Task: estimate the rev-vdW-DF2 result for CuAgMoTe₄ (P222).
Answer: energy relative to the composition-weighted average of Cu₂MoTe₄ and Ag₂MoTe₄ in their P4̄2m forms -0.660 meV per atom